arsenopyrite-type RuSbS by r2SCAN shifted to the HSE06 gap => real part of the refractive index for E ∥ b at 589 nm 4.57, refractive index n for 589 nm light polarised almost normal to the a–b plane 4.82, refractive index for 589 nm light polarised at an angle of 5° to the a-axis 5.00
MgCdS2 [P1] by r2SCAN shifted to the HSE06 gap => n at 589 nm along the indicatrix axis 30° from the crystallographic c axis 2.28, refractive index for 589 nm light polarised at an angle of 17° to the a-axis 2.29, n(589 nm) at 24° from the b axis 2.32
Ca₄ReN₅ [I4] by r2SCAN shifted to the HSE06 gap => ordinary refractive index at 589 nm 3.25, c-axis refractive index at 589 nm 2.56
La₂NiSnO₆ [R-3] by r2SCAN+U shifted to the HSE06 gap => ordinary refractive index at 589 nm 2.14, c-axis refractive index at 589 nm 2.06
CaCuF₄ [Pnc2] by r2SCAN shifted to the HSE06 gap => index of refraction along a at a wavelength of 589 nm 1.52, real part of the refractive index for E ∥ b at 589 nm 1.52, c-axis refractive index at 589 nm 1.50
Na2NiCoF8 [Cmmm] by r2SCAN+U shifted to the HSE06 gap => index of refraction along a at a wavelength of 589 nm 1.67, real part of the refractive index for E ∥ b at 589 nm 1.48, c-axis refractive index at 589 nm 1.59
C17H17BrO5 [P21] by r2SCAN+rVV10 shifted to the HSE06 gap => index of refraction at 589 nm approximately perpendicular to the bc-plane 1.61, real part of the refractive index for E ∥ b at 589 nm 1.78, n at 589 nm along the indicatrix axis 4° from the crystallographic c axis 1.90
RbTlPaCl6 [P-31c] by r2SCAN+rVV10 shifted to the HSE06 gap => ordinary refractive index at 589 nm 1.71, c-axis refractive index at 589 nm 1.68
AcFeO3 [Imma] by r2SCAN+U shifted to the HSE06 gap => index of refraction along a at a wavelength of 589 nm 2.29, real part of the refractive index for E ∥ b at 589 nm 2.29, c-axis refractive index at 589 nm 2.31
CsRbSe [Pnma] by r2SCAN+rVV10 shifted to the HSE06 gap => index of refraction along a at a wavelength of 589 nm 2.06, real part of the refractive index for E ∥ b at 589 nm 2.04, c-axis refractive index at 589 nm 2.06
Ba₅CrN₅ [C2/m] by r2SCAN+rVV10 shifted to the HSE06 gap => refractive index for 589 nm light polarised at an angle of 34° to the a-axis 2.55, real part of the refractive index for E ∥ b at 589 nm 2.63, n at 589 nm along the indicatrix axis 12° from the crystallographic c axis 3.03
Li₃Sc₂PuS₆ [C2/m] by r2SCAN shifted to the HSE06 gap => refractive index n for 589 nm light polarised almost normal to the a–b plane 2.38, refractive index for 589 nm light polarised at an angle of 5° to the a-axis 2.69, real part of the refractive index for E ∥ b at 589 nm 2.69